With HSE, we obtain for the N–Zn complex (N_O–Zn_Al) in corundum (aluminum(III) oxide) (remark: N_O–Zn_Al(+4) may not be converged) a net spin moment (charge +4) of 0 μB.